[PBEsol ΔSCF on HSE06 geometries] SiO2 on Si(001) under 1.5% biaxial tension, Si atom (bonded to 4 Si at 2.35 to 2.37 Å; 2.6 Å from the defect's centre; 8.7 Å into the Si from the interface) at interstitial H (charge -1; 8.8 Å into the Si from the interface) in a stack (remark: atoms' shifts narrowly missed their lab check; one small model of the interface; the frozen core made Si's shifts 12% too large in test molecules): core-level Si 2p binding-energy shift (relative to the mean line inside the Si without the defect) = -0.53 eV, initial-state part of the Si 2p shift (relative to the mean line inside the Si without the defect) = -0.48 eV, final-state (screening) part of the Si 2p shift (relative to the mean line inside the Si without the defect) = -0.05 eV